Simulation summary

At the r2SCAN level, Cu₇Ag₃ in P4/mmm, tetragonal shows a cell volume per atom of 13.2 Å³ per atom. At the r2SCAN+rVV10 level, Cs2RbTl3I6 in C2/m shows a cell volume per atom of 47.7 Å³ per atom. According to r2SCAN, TaNbMn in I4mm has a cell volume per atom of 15.5 Å³ per atom. According to r2SCAN+U, Li₄NiGeO₆ in C2, monoclinic has a cell volume per atom of 8.1 Å³ per atom. At the r2SCAN level, CaRhGa4 in Cmcm shows a cell volume per atom of 18.1 Å³ per atom. At the r2SCAN level, Sc2RhSi2 in P4/mbm shows a cell volume per atom of 16.6 Å³ per atom. At the r2SCAN level, Hf₄FeCo in I422, tetragonal shows a cell volume per atom of 18.0 Å³ per atom. According to r2SCAN, Cs2AmNb2O7 in Cmcm has a cell volume per atom of 16.2 Å³ per atom.